With DFT-PBEsol, we obtain for rhombohedral Pt3Pd5 in R-3m a lowest zone-centre optic mode frequency (negative when imaginary) of 99.60 cm⁻¹, an ab-plane electron-phonon resistivity at 300 K of 9.405 micro-ohm cm, a phonon resistivity ρph parallel to c at T = 300 K of 9.636 micro-ohm cm, an electron-phonon coupling strength λ of 0.360 and a 300 K electron mean free path of 6.362 nm. With MACE-MPA-0 (machine-learned potential), we obtain for rhombohedral Mn2NiMoO6 in R3 a lowest zone-centre optic mode frequency (negative when imaginary) of -137.7 cm⁻¹. With DFT-HSE06, we obtain for orthorhombic Rb2CuBr3Cl in Amm2 (remark: not the ground state) a lowest zone-centre optic mode frequency (negative when imaginary) of 32.30 cm⁻¹. Calculations on monoclinic GeCl4 in C2/c (P = 3 GPa) with PET-MAD-S 1.6+D3(BJ) (machine-learned potential) yield a lowest zone-centre optic mode frequency (negative when imaginary) of 58.77 cm⁻¹. Calculations on orthorhombic In3GaAs3Sb in Pmm2 with DFT-PBEsol yield a lowest zone-centre optic mode frequency (negative when imaginary) of 38.01 cm⁻¹. Calculations on tetragonal SrPtGe2Si in I4mm with DFT-PBEsol yield a lowest zone-centre optic mode frequency (negative when imaginary) of 104.4 cm⁻¹, an ab-plane electron-phonon resistivity at 300 K of 16.39 micro-ohm cm, a phonon resistivity ρph parallel to c at T = 300 K of 22.48 micro-ohm cm, an electron-phonon coupling strength λ of 0.416 and a 300 K electron mean free path of 9.413 nm. Calculations on tetragonal VTl2F4 in I4/mmm (+2.4% biaxial strain parallel to (001), zero out-of-plane strain) with DFT-PBEsol yield a lowest zone-centre optic mode frequency (negative when imaginary) of 26.82 cm⁻¹. Calculations on rhombohedral CaZrO3 in R3c with DFT-HSE06 yield a lowest zone-centre optic mode frequency (negative when imaginary) of 177.1 cm⁻¹.